Calculated properties

According to DFT (r2SCAN), orthorhombic YGaAl₂N₄ in Pmm2 has a mean electron mass of 0.34 electron masses. According to DFT-PBE, BaPbFeBiO6 in F-43m (spins alternating (111) planes) (remark: doubtful: it includes the strain energy of another functional's geometry) has an energy relative to the ferromagnetic start of -237.4 meV per Fe atom.